Simulation summary

When Mg4PtCu (I422, No. 97) is calculated with PET-OMat-S (machine-learned potential), the B_0 is 65 GPa. When Ba2FeSe (P21/m, No. 11) is calculated with PBEsol, the DOS within ~0.4 eV of E_F is 0.879 states/eV per atom, the DOS spin polarization near E_F is -54.83 % and the largest on-site spin moment is 2.433 μB. We ran HSEsol on a neutral vacancy on the Nb sublattice (next to 3 C and 3 N) in HfNbCN (P3m1, No. 156) (32-atom cell) and found that its DOS within ~0.4 eV of E_F is 0.259 states/eV per atom. When Pb substituting for In in Au3In3Sb (R-3) (1 in 12) is calculated with r2SCAN, the DOS within ~0.4 eV of E_F is 0.351 states/eV per atom. When Zr4VCN4(110) (I4mm, No. 107) (4.5 Å film) is calculated with r2SCAN, the E_surf is 1.6 J/m². We ran r2SCAN on a (100) film of ZrRh2 (about 11 Å thick, with As for the outermost Rh) and found that its vacuum work function is 4.0 eV. We ran PBEsol on the (11-20) surface of Li4SrBi2 (R-3m) (7.2 Å film) and found that its electron affinity χ is 3.6 eV. We ran HSE06 on FeW7B4 (Amm2, No. 38) (far pair) and found that its DOS within ~0.4 eV of E_F is 0.376 states/eV per atom, its DOS spin polarization near E_F is 0.09 %, its net spin magnetization integrated over the cell is 5.838 μB and its largest on-site spin moment is 3.074 μB. When ordered Sn0.5GeSi0.5C (P1, No. 1) is calculated with PBEsol, the average volume per atom is 16 Å^3/atom. When Te on the Br site (2-fold site) in Rb2NaScBr6 (I4/m, No. 87) (1 in 30) is calculated with r2SCAN, the a is 7.653 Å, the lattice parameter c is 11.33 Å, the average nearest-neighbor distance at the 2-coordinate dopant site is 2.940 Å and the relative change in volume per atom is 0.967 %. We ran r2SCAN on a neutral Sb vacancy (6-fold site) in Sb3Te2 (R-3m) (65-atom cell, Te-rich) and found that its defect formation energy is 1.8 eV. We ran HSE06 on BaPd2Ga (R-3m, No. 166) and found that its DOS within ~0.2 eV of E_F is 0.415 states/eV per atom and its Fermi-surface average of v_F is 6.093 10⁵ m/s. When the (11-20) surface of TaNb2VN4 (P-6m2) (5.8 Å film) is calculated with PBEsol, the nearest-neighbor distance averaged over all atoms is 2.038 Å, the film thickness t from the outermost nuclear positions is 4.224 Å and the shortest interatomic distance is 1.906 Å. When AuAl(100) (Pnma, No. 62) (15.5 Å film) is calculated with r2SCAN, the DOS within ~0.2 eV of E_F is 0.257 states/eV per atom. We ran PET-OMat-S (machine-learned potential) on a neutral vacancy on the Na sublattice (site 2 of 2) in Na4AgI5 (R-3m, No. 166) (30-atom cell, from the pure elements) and found that its defect formation energy is 2.4 eV. When Al8Si(101) (I4/mmm, No. 139) (10.8 Å film) is calculated with r²SCAN+rVV10, the vacuum work function is 4.3 eV.